DFT results

rhombohedral ZnSnN2 (R3m, No. 160); HSE06; computed band gap 0.00 eV
tetragonal Fe (I4/mmm, No. 139), neutral vacancy (V_Fe), in-plane strain: -1% biaxial, plane: (001), cell size: 32 atoms, μ_i = μ_i(pure element); SevenNet-l3i5 (machine-learned potential); energy of formation 1.28 eV; vs measured: Fe (α, Im-3m): vacancy formation energy = 1.6 eV (ferromagnetic)
L12 PdCu3, (111) surface, 8.6 Å slab; LDA; electronic density of states near the Fermi level (within about 0.2 eV) 0.312 states/eV per atom
CoAl (R-3m), Ru substituting for Co, 1 in 16; optB88-vdW; electronic density of states near the Fermi level (within about 0.4 eV) 0.958 states/eV per atom; spin polarization near E_F -15.24 %; largest local spin magnetic moment μ_spin 0.488 Bohr magnetons